Simulation summary

Q: What does r²SCAN give for Be on Si's site at the perfect 60° dislocation in Si (Fd-3m) (Burgers vector 1/2⟨110⟩, line along ⟨110⟩, glide plane (111), core structure: glide set, with a 5/7 ring and its core atoms paired along the line, one defect per 15.4 Å of line) (remark: this method missed its lab check; the clean dislocation would itself be charged)?
A: The Eb to the dislocation (Eb > 0 attractive), EF at midgap, q_core = 0, q_bulk = -2 is 0.88 eV.